Computed values

- Sr6ON2F3 in No. 12: r²SCAN magnitude of C_Q(N) 0.339 MHz, highest-frequency N NQR line 0.317 MHz
- MnSmSi in No. 129: r²SCAN interband part of Im ε(ω) at a photon energy of 0.5 eV 27, interband part of Im ε(ω) at a photon energy of 0.75 eV 26, interband part of Im ε(ω) at a photon energy of 1 eV 25, interband part of Im ε(ω) at a photon energy of 1.25 eV 23, interband part of Im ε(ω) at a photon energy of 1.5 eV 22, interband part of Im ε(ω) at a photon energy of 2 eV 21
- GaSr3N3 in No. 62: HSE06 calculated band gap 2.1 eV
- InTl2SbCl6 in No. 146: r2SCAN+rVV10 ΔH_f -1.1 eV/atom
- GaPt4Ca2Si3 in No. 115: r²SCAN interband part of Im ε(ω) at a photon energy of 0.5 eV 78, interband part of Im ε(ω) at a photon energy of 0.75 eV 55, interband part of Im ε(ω) at a photon energy of 1 eV 48, interband part of Im ε(ω) at a photon energy of 1.25 eV 27, interband part of Im ε(ω) at a photon energy of 1.5 eV 21, interband part of Im ε(ω) at a photon energy of 2 eV 12
- Al7GaSr2 in No. 115: r²SCAN color coordinate L* 82, a* (CIELAB colour) 1, b* coordinate in CIELAB colour space -4, chroma in the CIE L*a*b* colour space 5
- ZrHf2Ce3P6 in No. 12: r²SCAN net magnetic moment μ 0.2 Bohr magnetons per atom
- AlAu7Ag4 in No. 164: r²SCAN interband part of Im ε(ω) at a photon energy of 3 eV 5.8, interband part of Im ε(ω) at a photon energy of 5 eV 4.5
- Ta2C in Pbcn: r²SCAN mean Bader effective charge Q_B of Ta 1.05 e, mean Bader effective charge Q_B of C -2.10 e
- UCrAlO6 in No. 163: r2SCAN+U spontaneous magnetization 0.36 T
- AlGaCa in No. 186: r²SCAN spectral reflectance R(λ) at 450 nm 61 %, spectral reflectance R(λ) at 550 nm 68 %, spectral reflectance R(λ) at 633 nm 69 %, spectral reflectance R(λ) at 650 nm 68 %
- CdBi2GeO6 in No. 60: r2SCAN shifted to the HSE06 gap n(0) 2.13, clamped-ion dielectric permittivity ε(∞) 4.53, 589 nm refractive index 2.20, Δn (long-wavelength limit) 0.089, birefringence Δn at 589 nm 0.100, V_d 21
- Ti2CrNa3S6 in No. 12: r²SCAN mean Bader effective charge Q_B of Na 0.86 e, mean Bader effective charge Q_B of Cr 1.42 e, mean Bader effective charge Q_B of Ti 1.75 e, mean Bader effective charge Q_B of S -1.25 e
- NaCa2Si3O8(OH) in P-1: r²SCAN hydrogen 1s occupation number per atom 0.4, occupied H 1s band center relative to the valence band maximum -6.50 eV, silicon 3p occupation number per atom 0.9, occupied Si 3p band center relative to the valence band maximum -4.06 eV, oxygen 2p occupation number per atom 5.2, occupied O 2p band center relative to the valence band maximum -2.28 eV
- NbSe2 in No. 166: r2SCAN+rVV10 dip position in the reflection spectrum 470 nm, minimum reflectance of the dip 20 %
- Ta2Se in P4/nmm: r2SCAN+rVV10 ρλ along the worst axis 30.7 ×10⁻¹⁶ Ω m²
- Al2CaGeO6 in No. 148: r²SCAN shear modulus 77.2 GPa, E 194 GPa, Poisson's ratio (μ) 0.26, calculated density 3.82 g/cc, bulk modulus under hydrostatic loading 127 GPa, universal anisotropy index A^U 2.4
- CuBaPS4 in No. 82: HSE06 calculated smallest direct gap 3.26 eV, calculated band gap in the presence of spin-orbit coupling 3.14 eV
- Sn2NaK3O6 in No. 12: r²SCAN conduction-band density-of-states effective mass 0.38 m_e, electron effective density of states (Nc) at 300 K 5.8e+18 cm⁻³, CB1–CB2 separation 3.33 eV, hole effective mass 5.3 m_e, hole DOS mass m_dh 8.3 m_e, N_v at 300 K 6e+20 cm⁻³
- PtLa2Sr in No. 166: r²SCAN spectral reflectance R(λ) at 450 nm 46 %, spectral reflectance R(λ) at 550 nm 56 %, spectral reflectance R(λ) at 633 nm 59 %, spectral reflectance R(λ) at 650 nm 60 %
- In3PtK3O8 in No. 166: r²SCAN magnitude of C_Q(In) 187 MHz, highest-frequency In NQR line 31.2 MHz
- V6Ca10O25 in No. 174: r²SCAN calculated band gap 2.7 eV
- PtSbP in No. 198: r²SCAN phosphorus 3p occupation number per atom 3.6, occupied P 3p band center relative to the valence band maximum -3.87 eV
- Hf2ZrCo2 in P4/mbm: r²SCAN hafnium 5d occupation number per atom 3.1, normalized first moment of the occupied Hf 5d projected density of states about E_F -2.15 eV, zirconium 4d occupation number per atom 3.1, normalized first moment of the occupied Zr 4d projected density of states about E_F -1.78 eV, cobalt 3d occupation number per atom 7.8, normalized first moment of the occupied Co 3d projected density of states about E_F -2.04 eV